Computed values

Within GGA-PBEsol, the band of the Si-O stretch of OH bonded to Si (mixed with the motion of the slab's own bonds; 4 modes per cell) at the reacting site before the step Mg-O-H* + HfCl4 → Mg-O-HfCl3* + HCl (earlier: MgCp2 binds at O-H and loses Cp as CpH, then H2O replaces the grafted group's Cp with OH, releasing CpH) on (101) surface of α-cristobalite SiO2 with 4.9 Q³ silanols/nm² (simulation cell of 1.6 nm²) (remark: such values missed their lab check in r2SCAN+rVV10; other bonds also changed, which the equation doesn't show) is found to have a harmonic wavenumber (intensity-weighted mean) of 884 cm-1.
Within r2SCAN+rVV10, a loss peak (mostly the scissor of NH2 bonded to Si) in the infrared difference spectrum (after less before, reacting groups only, field normal to the surface, 20 cm-1 line width) of the step N-H* + SiCl4 → N-SiCl3* + HCl on β-phase Si3N4 (0001) surface with areal densities of 6.0 NH2/nm² and 6.0 NH/nm² (simulation cell of 1.5 nm²) (remark: such values missed their lab check in r2SCAN+rVV10; the product may have lower forms) is found to have a harmonic wavenumber of 1528 cm-1.
The magnesium-hydrogen pair (Mg_{Al}–H_{i}) in θ-aluminium oxide (charge 0, C1 symmetry, local vibrational mode: the 2nd highest of 2, a bend or wag of H across its bond to O) was studied in r²SCAN, where its harmonic wavenumber equals 1236 cm-1 and its harmonic wavenumber (¹⁸O in place of ¹⁶O at an O 0.99 Å from the defect's H) equals 1234 cm-1.